{"compound": "a-InGaZnO (In:Ga:Zn = 2:3:1)", "system": "O atom (bonded to 2 In and 1 Ga at 1.81 to 2.13 Å), sample 6, generated by quenching, no defect introduced", "method": "LAK on r2SCAN geometries", "remark": "such values missed their lab check; a learned potential made the glass", "quadrupole coupling C_Q of ¹⁷O [MHz]": 4.78}